Q: What does MACE-MPA-0+D3(BJ) (machine-learned potential) give for CClF3 (space group Cmc21) (at 2 GPa)?
A: The lowest optical phonon at the zone centre (negative if imaginary) is 62.28 cm⁻¹.

Q: What does PBEsol give for Al4P2AsSb (space group P3m1)?
A: The lowest optical phonon at the zone centre (negative if imaginary) is 46.05 cm⁻¹, the mean lattice thermal conductivity at 300 K is 25.46 W/(m K), the lattice thermal conductivity across the c axis at 300 K is 30.52 W/(m K) and the mean lattice thermal conductivity at 300 K with a single isotope of each element is 25.64 W/(m K).

Task: estimate the PBEsol result for zinc-blende mercury sulfide (+1% biaxial strain in the (001) plane).
Answer: lowest optical phonon at the zone centre (negative if imaginary) 163.8 cm⁻¹

Task: estimate the PBEsol result for NaSr2LaSe4 (space group P2/m) (-1.5% biaxial strain in the (001) plane).
Answer: lowest optical phonon at the zone centre (negative if imaginary) 61.88 cm⁻¹, mean electronic relative permittivity 5.944 and long-wavelength refractive index (mean over directions) 2.438

Task: estimate the r2SCAN result for NaLi2V3O6 (space group Cm).
Answer: lowest optical phonon at the zone centre (negative if imaginary) 216.5 cm⁻¹

Task: estimate the r2SCAN result for PtAu4 (space group I4/m) (+1.5% biaxial strain in the (100) plane).
Answer: lowest optical phonon at the zone centre (negative if imaginary) 73.53 cm⁻¹

Task: estimate the HSE03 result for La2Cd4Zn2GaSn (space group C222).
Answer: lowest optical phonon at the zone centre (negative if imaginary) -25.23 cm⁻¹

Q: What does HSE06 give for V2MoFe (space group Fm-3m)?
A: The lowest optical phonon at the zone centre (negative if imaginary) is 232.6 cm⁻¹.

Task: estimate the HSE06 result for InAu2Sb (space group Pm) (-0.75% uniaxial strain along [010]) (remark: doubtful: it relaxed to a cell whose proportions differ from the given one's by over 8%).
Answer: lowest optical phonon at the zone centre (negative if imaginary) 42.33 cm⁻¹

Task: estimate the r2SCAN result for GaAl3N3As (space group P3m1) (-2.4% biaxial strain in the (0001) plane).
Answer: lowest optical phonon at the zone centre (negative if imaginary) 63.78 cm⁻¹

Task: estimate the PET-OMat-S (machine-learned potential) result for Hf4Nb4MgIn (space group Cmmm).
Answer: lowest optical phonon at the zone centre (negative if imaginary) 73.68 cm⁻¹

Task: estimate the PET-OMAD-S (machine-learned potential) result for LaRhSi3 (space group I4mm).
Answer: lowest optical phonon at the zone centre (negative if imaginary) 118.3 cm⁻¹

Task: estimate the r2SCAN result for MgZn4SeTe4 (space group Imm2).
Answer: lowest optical phonon at the zone centre (negative if imaginary) 38.91 cm⁻¹, mean lattice thermal conductivity at 300 K 8.812 W/(m K) and mean lattice thermal conductivity at 300 K with a single isotope of each element 9.106 W/(m K)

Q: What does PET-OMAD-S (machine-learned potential) give for ordered Cs1.5K0.5Te (space group P-4m2)?
A: The lowest optical phonon at the zone centre (negative if imaginary) is 35.68 cm⁻¹.

Q: What does AM05 give for K2MgSiS4 (space group I-42m)?
A: The lowest optical phonon at the zone centre (negative if imaginary) is 74.02 cm⁻¹.

Q: What does HSE06 give for Cu2ZnSiS2Se2 (space group Fmm2) (-1% biaxial strain in the (001) plane)?
A: The lowest optical phonon at the zone centre (negative if imaginary) is 72.08 cm⁻¹.